Simulation summary

HF-induced Si–Si bond scission in the silicon model cluster Si(SiH3)(OH)2–SiH3 in the aqueous phase, microsolvated with 1 extra H2O, 1 mol·L⁻¹ etchant, associative (via adduct) by r²SCAN-D4/SMD//B3LYP-D4 (remark: this method missed its lab check) → Gibbs energy barrier at 25 °C (largest rise from the reactants or any minimum reached first) 85.2 kJ/mol, log10 of the Eyring rate per bond in s⁻¹ (25 °C, 1 mol/L of etchant) -2.1
the aqueous cleavage of the Si-H bond of SiH2(GeH3)-H (a cluster model of SiGe) by OH⁻ with N(CH3)4⁺, 3 further explicit waters, etchant at 1 mol/L, its parts already together, an alternative to the lowest path found, associative path by ωB97M-V/SMD//B3LYP-D4 (remark: this method missed its lab check) → Gibbs energy barrier at 25 °C (largest rise from the reactants or any minimum reached first) 71.3 kJ/mol